Simulation summary

formula & space group & system & functional & remark & substitution energy E$_{sub}$ [eV] \\
\hline
YRh$_{4}$Ga$_{6}$ & P$\bar{6}$m2 & substitutional Pd on the Rh site (9-fold site), sublattice concentration 1/12 & PET-OMat-S (machine-learned potential) & - & 0.09 \\
Cu2FeSiS4 & Pmn21 & B substituting for Si, 1 in 4 & BEEF-vdW & doubtful: it includes the strain energy of another functional's geometry & 0.92 \\